gaseous In(dmae), name: (2-dimethylaminoethoxo)indium by G0W0@ωB97X-D3(BJ)//ωB97X-D3(BJ) (remark: not checked against measurements) => electron binding energy of occupied level 8, numbered downward from the highest with degenerate levels taken together 13.8 eV, electron binding energy of occupied level 9, numbered downward from the highest with degenerate levels taken together 14.5 eV, electron binding energy of occupied level 10, numbered downward from the highest with degenerate levels taken together 15.1 eV, electron binding energy of occupied level 11, numbered downward from the highest with degenerate levels taken together 16.2 eV, electron binding energy of occupied level 12, numbered downward from the highest with degenerate levels taken together 16.8 eV, electron binding energy of occupied level 13, numbered downward from the highest with degenerate levels taken together 19.1 eV
gaseous ZnF(acac), name: (acetylacetonato)fluorozinc by G0W0@ωB97X-D3(BJ)//ωB97X-D3(BJ) (remark: not checked against measurements) => electron binding energy of occupied level 8, numbered downward from the highest with degenerate levels taken together 14.1 eV, electron binding energy of occupied level 9, numbered downward from the highest with degenerate levels taken together 14.6 eV, electron binding energy of occupied level 10, numbered downward from the highest with degenerate levels taken together 14.8 eV, electron binding energy of occupied level 11, numbered downward from the highest with degenerate levels taken together 15.2 eV, electron binding energy of occupied level 12, numbered downward from the highest with degenerate levels taken together 15.5 eV, electron binding energy of occupied level 13, numbered downward from the highest with degenerate levels taken together 15.8 eV
gaseous Sr(allyl)2, name: bis(allyl)strontium by G0W0@ωB97X-D3(BJ)//ωB97X-D3(BJ) (remark: not checked against measurements) => electron binding energy of occupied level 8, numbered downward from the highest with degenerate levels taken together 18.1 eV, electron binding energy of occupied level 9, numbered downward from the highest with degenerate levels taken together 21.0 eV, electron binding energy of occupied level 10, numbered downward from the highest with degenerate levels taken together 24.4 eV
gaseous SnCl3(OAc), name: (acetato)trichlorotin by G0W0@ωB97X-D3(BJ)//ωB97X-D3(BJ) (remark: not checked against measurements) => electron binding energy of occupied level 8, numbered downward from the highest with degenerate levels taken together 13.8 eV, electron binding energy of occupied level 9, numbered downward from the highest with degenerate levels taken together 13.8 eV, electron binding energy of occupied level 10, numbered downward from the highest with degenerate levels taken together 15.1 eV, electron binding energy of occupied level 11, numbered downward from the highest with degenerate levels taken together 15.6 eV, electron binding energy of occupied level 12, numbered downward from the highest with degenerate levels taken together 16.6 eV, electron binding energy of occupied level 13, numbered downward from the highest with degenerate levels taken together 17.2 eV
gaseous InMe3(C2H4), name: (ethylene)trimethylindium by G0W0@ωB97X-D3(BJ)//ωB97X-D3(BJ) (remark: not checked against measurements) => electron binding energy of occupied level 8, numbered downward from the highest with degenerate levels taken together 20.2 eV, electron binding energy of occupied level 9, numbered downward from the highest with degenerate levels taken together 21.1 eV, electron binding energy of occupied level 10, numbered downward from the highest with degenerate levels taken together 23.2 eV, electron binding energy of occupied level 11, numbered downward from the highest with degenerate levels taken together 23.3 eV, electron binding energy of occupied level 12, numbered downward from the highest with degenerate levels taken together 25.3 eV